Q: What does SCAN+rVV10 give for SnGeSi8 (Imm2)?
A: The mean electron mass is 0.27 electron masses.

Q: What does HSE06 hybrid DFT give for Ba3Ta2CrO9 (P-3m1) (+1% axial strain in the [0001] direction)?
A: The net moment is 0.13 μB per atom.

Q: What does r2SCAN meta-GGA give for MnAu6Ag2 (C2/m) (-1.2% biaxial strain in the (100) plane)?
A: The net moment is 0.49 μB per atom.

Task: estimate the vdW-DF3-opt1 result for Hf4ZrAg5 (P4/mmm).
Answer: volume 18.8 Å³ per atom